monoclinic hafnium oxide in P21/c, monoclinic, interstitial Rh atom (Rh_i), charge +2, spin 1/2, about Ci symmetry, nucleus: Hf with 7 O at 2.04 to 2.25 Å and 1 Rh at 2.57 Å, 2.57 Å from the atom with the most spin, mean of 2 alike
functional: HSE
remark: hardly checked against measurements for such a metal; the isotropic part lacks core polarization
¹⁷⁷Hf HFC principal value A_ii (lowest in magnitude): -1.60 MHz
¹⁷⁷Hf A-tensor eigenvalue of intermediate magnitude: -2.75 MHz
largest-magnitude principal value of the ¹⁷⁷Hf hyperfine tensor: -3.35 MHz